2H-AlN, B–Li defect pair (B$_{Al}$–Li$_{Al}$), in its lowest form at each charge
functional: r²SCAN
remark: not checked against measurements
defect relaxation volume for q = 0: -6.2 Å³
slope of the defect formation energy versus biaxial strain in the (001) plane (tensile positive) for charge state 0: 69 meV/%
strain sensitivity of the defect formation energy under [100] uniaxial tensile stress, signed minimum over orientations (q = 0): 9 meV/%
highest slope of formation energy vs. tensile strain among defect orientations, uniaxial stress along [100], charge 0: 45 meV/%